Calculated properties

formula, symmetry, system, functional, remark, net moment [μB/atom]
CsCl-type NpAs, No. 221, -, DFT-PBEsol, -, 1.94
tetragonal Pd2PrSi2, No. 139, -, DFT-PBEsol, not the ground state, 0.41
orthorhombic RhCo7W, No. 44, -, DFT-r2SCAN, -, 1.24
NiCo2Ir, -, "slab cut parallel to the (11-20) plane, about 8 Å thick, with Rh for the outermost Co", DFT-PBEsol, -, 0.93